{"compound": "monoclinic In₂GaAlO₆ (indium gallium aluminum oxide)", "space_group": "Cm", "system": "+3% (001) biaxial strain", "method": "GGA-PBE", "largest O–ligand distance in the first coordination shell [angstrom]": 2.264, "out-of-plane strain ε⊥ for the (001) orientation [%]": -1.986}
{"compound": "orthorhombic Hf1 K1 La1 O6 Ti1", "space_group": "Pmm2", "system": "+1.2% (100) biaxial strain", "method": "GGA-PBEsol", "largest O–ligand distance in the first coordination shell [angstrom]": 2.160, "out-of-plane strain ε⊥ for the (100) orientation [%]": -0.662}
{"compound": "orthorhombic Ta₂O₅ (tantalum oxide)", "space_group": "Cmmm", "method": "GGA-PBEsol", "largest O–ligand distance in the first coordination shell [angstrom]": 2.195}
{"compound": "monoclinic MgSn₃O₄ (magnesium tin oxide)", "space_group": "Cm", "method": "PBE+D3(BJ)", "largest O–ligand distance in the first coordination shell [angstrom]": 2.748}
{"compound": "orthorhombic WMoO₆ (tungsten molybdenum oxide)", "space_group": "Pmc2₁", "system": "+1% (001) biaxial strain", "method": "rev-vdW-DF2", "largest O–ligand distance in the first coordination shell [angstrom]": 2.079, "out-of-plane strain ε⊥ for the (001) orientation [%]": -1.500}
{"compound": "orthorhombic Nb₃TaO₈ (niobium tantalum oxide)", "space_group": "C222", "system": "pressure: 8 GPa", "method": "r²SCAN", "largest O–ligand distance in the first coordination shell [angstrom]": 2.196, "volume change [%]": -4.327}
{"compound": "monoclinic Ge1 Hf1 O4", "space_group": "P2₁/m", "system": "-1.5% [100] uniaxial strain", "method": "GGA-PBEsol", "largest O–ligand distance in the first coordination shell [angstrom]": 2.125, "mean strain normal to the load axis [%]": 0.087}
{"compound": "monoclinic LuScTa₂O₈ (lutetium scandium tantalum oxide)", "space_group": "P2", "system": "-1.6% (001) biaxial strain", "method": "GGA-PBE", "largest O–ligand distance in the first coordination shell [angstrom]": 2.244, "out-of-plane strain ε⊥ for the (001) orientation [%]": 1.298}
{"compound": "monoclinic ScCu₃In₂O₆ (scandium copper indium oxide)", "space_group": "C2/m", "system": "+1% [010] uniaxial strain", "method": "GGA-PBEsol", "largest O–ligand distance in the first coordination shell [angstrom]": 1.826, "mean strain normal to the load axis [%]": -0.249}
{"compound": "monoclinic Hf2 O1 S3", "space_group": "P2₁", "system": "-1.2% (001) biaxial strain", "method": "GGA-PBE", "largest O–ligand distance in the first coordination shell [angstrom]": 2.108, "out-of-plane strain ε⊥ for the (001) orientation [%]": 0.958}
{"compound": "theta-Al2O3", "space_group": "C2/m", "system": "at 2.5 GPa", "method": "GGA-PBEsol", "largest O–ligand distance in the first coordination shell [angstrom]": 1.995, "volume change [%]": -1.276}
{"compound": "orthorhombic KLaZr₂O₆ (potassium lanthanum zirconium oxide)", "space_group": "Pmma", "system": "+0.75% (001) biaxial strain", "method": "GGA-PBE", "largest O–ligand distance in the first coordination shell [angstrom]": 2.386, "out-of-plane strain ε⊥ for the (001) orientation [%]": -0.513}
{"compound": "TiSi2O6", "space_group": "C222", "method": "GGA-PBE", "largest O–ligand distance in the first coordination shell [angstrom]": 1.815}
{"compound": "orthorhombic O6 Si2 Zr1", "space_group": "C222", "system": "pressure: 1.5 GPa", "method": "r²SCAN", "largest O–ligand distance in the first coordination shell [angstrom]": 1.613, "volume change [%]": -1.416}
{"compound": "B-type Sc₂O₃", "space_group": "C2/m", "system": "+4.5% [001] uniaxial strain", "method": "GGA-PBEsol", "largest O–ligand distance in the first coordination shell [angstrom]": 2.586, "mean strain normal to the load axis [%]": -1.001}
{"compound": "tetragonal CsRbOs₄O₁₂ (cesium rubidium osmium oxide)", "space_group": "I4̄m2", "system": "-3% (001) biaxial strain", "method": "GGA-PBEsol", "remark": "doubtful: the cells may differ in a second way, such as a distortion that only some of them made, so their differences needn't come from the stated change", "largest O–ligand distance in the first coordination shell [angstrom]": 1.919}